| formula | system | theory | remark | electron affinity (from the bulk band edge, mean of both faces) [eV] |
|---|---|---|---|---|
| freestanding (010)-oriented nonpolar Pbcn ZrO2 thin film with a thickness of 6 cation layers | indexed in a 5.0 × 5.6 × 5.2 Å basis, double-sided H2O adsorption, 1 per side per 26 Å² cell | r2SCAN+rVV10 | not checked against measurements; the Pbcn crystal isn't quite a minimum; it may have no barrier to the lower form; sensitive to the arrangement of H; only metastable; the k-mesh can miss a band edge | 2.46 |